| Formula | Symmetry | Functional | Lowest ω_opt(Γ) (< 0 if imaginary) [cm-1] |
|---|---|---|---|
| orthorhombic vanadium tungsten nitride (VWN₂) | No. 44 | PBE | 233.5 |
| Na2CoRuO4 | C2/m | PET-OMat-S (machine-learned potential) | 143.0 |
| Ti2CSi | Pmn21 | PET-OMat-S (machine-learned potential) | 169.6 |
| rhombohedral ordered Ga₀.₈Al₀.₂As | No. 160 | PBE | 42.71 |